Simulation summary

Compound, Space group, System, Theory, Remark, Result
adsorbed XeF2 on bare Mo(110), -, "coverage 0.89 per nm², reacted: split into Xe (on Mo) and 2 × F (on Mo), 2 Xe-F bonds opened", r²SCAN+rVV10, -, nonlocal dispersion term of the adsorption energy -0.33 eV
amorphous InGaZnO4, -, "O atom (bonded to 2 In and 1 Ga at 1.85 to 2.17 Å), defect-free, quenched sample 5", LAK on r²SCAN geometries, such values missed their lab check; a learned potential made the glass, quadrupole coupling C_Q of ¹⁷O 4.52 MHz
InGaZnO4 in the R3m structure with 25% Zr occupancy of the Ga positions (dopant density 3.1×10²¹ cm⁻³), -, "crystal with separate Ga and Zn layers, neutral dopants in a periodic supercell, undoped r2SCAN lattice parameters, without SOC", HSE06 on r²SCAN geometries, this method missed its lab check; the Fermi level is uncertain, Fermi level above the valence band edge 4.959 eV; rise of the absorption edge 1.970 eV
hydroxyl-covered monoclinic HfO2(-111) with OH densities of 2.3 nm⁻² (terminal) and 2.3 nm⁻² (bridging), -, "O atom (bonded to C; accepting an H bond from O; one of 2 alike) of intact adsorbed W(CO)6, at a coverage of 0.76/nm²", HSE06 ΔSCF on r²SCAN+rVV10 geometries, "its lab check passed, but had no case like this; a bond of the surface opens", "core-level O 1s binding energy (from the vacuum level of the adsorbate-free surface, calibrated to one measured line) 538.34 eV; core-level O 1s binding-energy shift (relative to the substrate's own line) 3.15 eV"
Si–O bond-breaking reaction of the OH⁻ anion with the zirconium silicate cluster Si(OH)3-OZr(OH)3 in water, -, "1 M etchant, 3 more waters treated explicitly, associative channel", ωB97M-V/SMD//B3LYP-D4, "this method missed its lab check; the change with temperature is unreliable; the metal has fewer neighbors than in many solids, so may react far more easily than its film; the metal may hold too few waters; forms with a further bridge, which can be much lower, were left out", "Gibbs energy barrier at 80 °C (largest rise from the reactants or any minimum reached first) 76.5 kJ/mol; log10 of the Eyring rate per bond in s⁻¹ (80 °C, 1 mol/L of etchant) 1.6"
amorphous SiO2 surface bearing 4.1 OH groups per nm², -, "reaction O-H* + Ru(EtCp)2 → O-Ru(EtCp)* + EtCpH (Ru(EtCp)2 = bis(ethylcyclopentadienyl)ruthenium) at a full inhibitor layer of butanoic acid (bound by nPrCOOH + OH* → C4H7O2* + H2O; 3.4 per nm²), less one molecule per cell,, surface cell area 1.45 nm², p = 10 Pa", transition-state theory on rev-vdW-DF2//r²SCAN+rVV10, not checked against measurements; an unconfirmed saddle; one patch of a glass that a learned potential made; the separated products may be too high; the slab has a lower form; with estimated vibrations, "log10 of the net rate per site in s⁻¹, ignoring competing reactions (150 °C) -18.7; log10 of the net rate per site in s⁻¹, ignoring competing reactions (250 °C) -15.8; log10 of the net rate per site in s⁻¹, ignoring competing reactions (350 °C) -13.7"
ScCp2Cl adsorbed on Sc/Si-terminated ScSi(010) (axes c < a < b), -, -, r²SCAN+rVV10//rev-vdW-DF2, the same calculation in rev-vdW-DF2 missed its lab check, "adsorption energy (negative if bound) -2.55 eV; formation energy (against Sc(s), CH4(g), HCl(g) and H2(g)) 6.28 eV"
clean (111) facet of Cu, -, "reaction RuO4 → RuO4* (between the inhibitors) at a full inhibitor layer of butanoic acid (bound by nPrCOOH → C4H7O2* + ½ H2; 6.1 per nm²), less one molecule per cell,, surface cell area 1.48 nm², p = 10 Pa", transition-state theory on rev-vdW-DF2//r²SCAN+rVV10, "not checked against measurements; from a constrained structure, not a true saddle; the adsorbed precursor is ionized, so this holds only at about one per cell; the inhibitors move aside, over an unknown barrier; the top may be a constrained point on the way into the layer; with estimated vibrations", "log10 of the net rate per site in s⁻¹, ignoring competing reactions (150 °C) 3.2; log10 of the net rate per site in s⁻¹, ignoring competing reactions (250 °C) 2.7; log10 of the net rate per site in s⁻¹, ignoring competing reactions (350 °C) 2.4"
"NH2/NH-terminated a-Si3N4 (4.3 NH2 nm⁻², 4.3 NH nm⁻²)", -, "etch step (*N)3Si(NH2) + HF(g) + H2O(g) → (*N)2SiF(NH2) + *NH + H2O(g) (HF breaking the Si-N back bond, with H2O as the proton's relay), surface Si with pre-reaction bonds to N of 1.73, 1.73, 1.79 and 1.79 Å, of which the 1.79 Å one breaks, lateral cell area 1.16 nm²", RPBE//r²SCAN+rVV10, "not checked against measurements; its edge-sharing tetrahedra may be unusually reactive; one patch of a glass that a learned potential made; one site of one small amorphous model; the surface is metastable, as it has a lower form", "reaction energy (from the separated reactants to the separated products) 0.12 eV; reaction energy (from the separated reactants to the adsorbed products, before desorption) 0.00 eV"
"fluorinated bixbyite In2O3(111), with 3.4 bridging F per nm², after replacing 1.1 O per nm² by 2 F each", -, "reaction O(surface) + F2(g) → 2 F(surface) + 1/2 O2(g), 1.78 nm² slab cell", RPBE//r²SCAN+rVV10, not checked against measurements, mean reaction energy (from zero up to this coverage) -3.81 eV
H adatom on Si-terminated tetragonal MoSi2(112) at an initial Cl coverage of 4.8 nm⁻², -, slab cell with a surface area of 1.24 nm², optB88-vdW//rev-vdW-DF2, the same calculation in rev-vdW-DF2 missed its lab check on clean surfaces, formation energy (against H2(g)) -0.19 eV; change in adsorption energy from the clean surface (positive if weaker) 0.35 eV
Y3Ni6Al2, Im-3m, r2SCAN structure, r²SCAN with spin–orbit coupling, -, ballistic conductance per area (across the (001) plane) 0.273 ×10¹⁵ S/m²; ballistic conductance per area (across the (110) plane) 0.277 ×10¹⁵ S/m²; ballistic conductance per area (across the (111) plane) 0.279 ×10¹⁵ S/m²